First-principles data

Compound; Symmetry; System; Theory; Remark; IP (DD-RSH-CAM, most stable surface) [eV]; DD-RSH-CAM electron affinity [eV]
monoclinic GeSiSe₃; P2₁/c; (100) slab; DD-RSH-CAM, as a correction to r2SCAN+rVV10; -; 5.88; 3.52
orthorhombic Be₂MgSe₃; Cmc2₁; (100) slab; DD-RSH-CAM, as a correction to r2SCAN; -; 7.13; 2.17
orthorhombic AlCd₂AgS₄; Pmn2₁; (110) slab; DD-RSH-CAM, as a correction to r2SCAN; -; 7.21; 3.91
tetragonal Bi₂Ba₄O; I4/mmm; (001) slab; DD-RSH-CAM, as a correction to r2SCAN; the crystal distorts in a learned potential; 3.71; 2.59
Zn2GaO2N; Cmc21; (010) surface; DD-RSH-CAM, as a correction to r2SCAN; -; 7.01; 3.85